With PBEsol, we obtain for V₆B₃C in Amm2 a lowest optical phonon at the zone centre (negative if imaginary) of 240.3 cm⁻¹.
Calculations on LaAu in Cmcm with PBEsol yield a phonon-limited resistivity at 300 K of 23.8 μΩ cm.
With PBEsol, we obtain for palladium sulfide (PdS) in P4₂/mmc an elastic constant C44 of 12.81 GPa, a highest zone-centre vibration of the computed cell of 416.2 cm⁻¹, a Poisson's ratio (Hill average) of 0.418, a longitudinal speed of sound in a polycrystal of 4.777 km/s, a transverse speed of sound in a polycrystal of 1.797 km/s and an elastic Debye temperature of 230.0 K.
Calculations on zirconium disulfide (ZrS₂) in P6₃mc with DD-r2SCANH yield a computed band gap of 1.85 eV. Experiment gives ZrS2 (1T, P-3m1) a band gap of 1.68 eV.
With PBEsol+D3, we obtain for Au₃Ga₃SSe₅ in Cm a density of states within about 0.4 eV of the Fermi level of 0.293 states/eV per atom.
With PBEsol, we obtain for Cd₃HgSn₄S₄ in Cm (+2% [001] uniaxial strain) a density of states within about 0.4 eV of the Fermi level of 0.236 states/eV per atom, an energy relative to the unstrained cell of 1.092 meV/atom and a uniaxial stress, positive in tension of 0.658 GPa.
Calculations on TaWVC₃ in R3 with PET-OMAD-S (machine-learned potential) yield a volume of 10.2 Å³/atom.
With PET-OMat-S (machine-learned potential), we obtain for Ti3Pt4 in I4/mmm (remark: without LO-TO splitting) a top optical phonon of 261 cm-1.
With r2SCAN+SOC, we obtain for Mg₄GaSn in P4/mmm a volume of 24.0 Å³/atom.
With LDA, we obtain for Bi₂InO₄F in C2/m a computed band gap of 2.24 eV.
Calculations on CdHgS2 in P-4m2 (at 8 GPa) with PBEsol yield a volume of 22.7 Å³/atom.
Calculations on V₄CrMo₃ in Fmmm with SevenNet-0 (machine-learned potential) (remark: doubtful: it relaxed to a cell whose proportions differ from the given one's by over 8%) yield an energy of formation of -0.04 eV/atom.
Calculations on Al₂At₃ in I4₁/amd (constrained to the Tl₂At₃ lattice) with PBEsol yield a lowest optical phonon at the zone centre (negative if imaginary) of -68.57 cm⁻¹.
With PBEsol, we obtain for Li₂TlAlSe₄ in I-4 (under biaxial strain of -3% in the (001) plane, other dimensions fixed) a computed band gap of 1.54 eV.
Calculations on PtCu₂Al in F-43m with PBEsol yield a density of states within about 0.2 eV of the Fermi level of 0.318 states/eV per atom, a mean Fermi velocity of 10.09 10⁵ m/s, an elastic constant C11 of 174.7 GPa, an elastic constant C12 of 186.8 GPa and an elastic constant C44 of 97.14 GPa.
With LDA, we obtain for Cd₂MgZn₃Se₆ in P1 a computed band gap of 1.06 eV.